Formula  Space group  Functional  Result
Pd3Hf2Sc  P4/mmm  r2SCAN  computed band gap 0.00 eV
IrCaGe  Pnma  r2SCAN  computed band gap with spin-orbit coupling 0.00 eV
C14H14BrN  P-1  r2SCAN+rVV10  nearest neighbours (C–H) 1.08 Å; nearest neighbours (C–N) 1.28 Å; nearest neighbours (C–C) 1.35 Å; nearest neighbours (C–Br) 1.91 Å
ScCuSrS3  P2_1/m  r2SCAN  volume 20.8 Å³/atom